First-principles data

crystal	symmetry	system	theory	remark	result
B4 Co3 La1 O12	R32, No. 155	-	DFT (PBEsol)	-	average volume per atom 9 A^3/atom
In8 Ir1 La2	P4/mmm, No. 123	+3.6% (001) biaxial strain, out-of-plane dimension fixed	DFT (r2SCAN)	-	mean nearest-neighbour distance 3.149 Å; min. La–1NN distance 3.365 Å; longest La–neighbour distance in the first coordination sphere 3.759 Å
Mo1 W2 Zr1	P2/m, No. 10	+3% [001]/[010] shear strain	DFT-LDA	-	D(E) averaged from about 0.2 eV below to about 0.2 eV above E_F 0.777 states/eV per atom; Fermi velocity averaged over the Fermi surface 5.005 10⁵ m/s
CuTaS3	Amm2	-	DFT (PBEsol)	-	theoretical density 6.595 g/cc; mean nearest-neighbour distance 2.325 Å; unit-cell parameter a 3.796 Å; b-axis lattice constant 7.595 Å; unit-cell parameter c 5.951 Å; ⟨d⟩ from the Cu site to its 11 NNs 3.008 Å
Cs1 F12 Rb3 V2	P-4m2, No. 115	-	PBE+U	-	net magnetization 0.1 μB per atom
Mn3 Pt2 W3	P-6m2, No. 187	-3% isotropic strain within the (11-20) plane	DFT (PBE)	-	average volume per atom 14 A^3/atom
Al1 In1 O3	R3c, No. 161	+0.75% [1-100] uniaxial strain	HSE06@PBE	-	calculated min. direct gap 4.002 eV
La1 O8 V2 Y1	I-4m2, No. 119	+3.38% [110]/[001] shear strain	optB88-vdW	-	calculated min. direct gap 2.929 eV
S4 Sn1 Zr1	-	ultrathin sheet	HSE06@PBE	-	E_vac − E_CBM 6.0 eV
Se4 W3	-	ultrathin sheet	SCAN	-	D(E) averaged from about 0.2 eV below to about 0.2 eV above E_F 0.387 states/eV per atom
C1 N1 Nb2	P4/mmm, No. 123	-	r²SCAN+rVV10	-	D(E) averaged from about 0.2 eV below to about 0.2 eV above E_F 0.431 states/eV per atom; Fermi velocity averaged over the Fermi surface 7.992 10⁵ m/s
HgCo5O6	P3m1	at 8 GPa	vdW-DF-C09	-	net magnetization 1.0 μB per atom
Ga2Al2AsN3	Fmm2	-	PET-OMat-S (machine-learned potential)	-	ΔH_f -0.6 eV atom⁻¹
Ag1 Mo1	P-6m2, No. 187	-	DFT (r2SCAN)	doubtful: it includes the strain energy of another functional's geometry	ΔH_f 0.6 eV atom⁻¹
IrCo2Ag	P3m1	-	DFT-LDA	-	net magnetization 0.9 μB per atom
Ge1 Si7 W3 Zr1	I4mm, No. 107	-	DFT (r2SCAN)	doubtful: it includes the strain energy of another functional's geometry	ΔH_f -0.2 eV atom⁻¹
ordered AlSb0.25As0.75	P-43m, No. 215	-	PBE+D3	-	calculated E_g 0.7 eV
WMoS3Te	P3m1	+3% biaxial strain in the (0001) plane	PBE+D3(BJ)	-	(0001) out-of-plane strain -1.221 %
Nb1 Se2	-	ultrathin sheet	DFT (PBEsol)	without LO-TO splitting	highest Γ-point phonon frequency 295 cm^-1
TiSn2S6	-	sheet	SCAN	-	E_vac − E_CBM 5.8 eV
Hf2WTi2C5	R3m	+2.25% uniaxial strain along [1-100]	LAK	-	calculated E_g 0.0 eV
B3N2P	P-6m2	-	r²SCAN+rVV10	doubtful: the gap is so narrow that the bands may be inverted	hole conductivity effective mass (directional harmonic mean) 0.072 m0
ordered W0.5Mo0.5Co3	P-6m2, No. 187	+1% [11-20] uniaxial strain	DFT (PBE)	-	unit-cell parameter a 5.103 Å; unit-cell parameter c 4.079 Å; theoretical density 11.36 g/cc; mean nearest-neighbour distance 2.497 Å; min. Co–1NN distance 2.476 Å; longest Co–neighbour distance in the first coordination sphere 2.659 Å
Ca1 Ni2 O4	Cmcm, No. 63	-	DFT (PBE)	-	net magnetization 0.3 μB per atom